Simulation summary

wurtzite AlN co-doped with In (8.33% of cation sites) and Y (8.33% of cation sites), zero pressure, single Al40In4Y4N48 SQS realization, uniform (no nucleation or domain walls) switching through the layered hexagonal structure by r2SCAN+rVV10 (remark: this method missed its lab check; real films switch at far lower fields) -> ideal coercive field from the steepest point of the switching energy profile, forward 31.4 MV/cm, theoretical intrinsic coercivity from the steepest slope of the polarization-reversal path, backward 30.6 MV/cm
HfSiO4 [I4_1/amd], substitutional erbium on the silicon site (ErSi) by r2SCAN with HSE06 band edges + a polaron self-interaction correction (remark: this method missed its lab check on levels) -> ZPL position for electron capture by a center of charge 0 5.17 eV, relaxation energy for electron capture in charge state 0 1.52 eV, average phonon energy for electron capture in charge state 0 84 meV, classical energy barrier to non-radiative electron capture by the defect in charge state 0 2.20 eV, luminescence band width at room temperature for capture of an electron by the defect with charge 0 0.87 eV